With HISS, we obtain for a twofold-coordinated N with a dangling bond (bonded to two Si) near Si3N4/Al0.25Ga0.75N interfaces on polar Al0.25Ga0.75N faces (2.8 Å into the amorphous Si3N4 from interface 1, the metal face, (0001), of Al0.25Ga0.75N against Si3N4) (remark: one site in one model; shallow levels aren't counted) a lowest-energy charge state with the Fermi level at the Al0.25Ga0.75N valence band edge of 1 e and a stable charge state for the Fermi level at the Al0.25Ga0.75N conduction band minimum of -1 e.
Calculations on a near-interface N vacancy complexed with 2 H atoms at Al2O3/Al0.25Ga0.75N(0001) (1.5 Å into the Al0.25Ga0.75N from interface 1, the Ga face, (0001), of Al0.25Ga0.75N against Al2O3) with DFT-HSE06 (remark: one site in one model; shallow levels aren't counted; the passivant doesn't stay bonded at the defect; the defect moves or rebonds away from this site; its depth differs with its charge) yield a lowest-energy charge state with the Fermi level at the Al0.25Ga0.75N valence band edge of 5 e and a stable charge state for the Fermi level at the Al0.25Ga0.75N conduction band minimum of -1 e.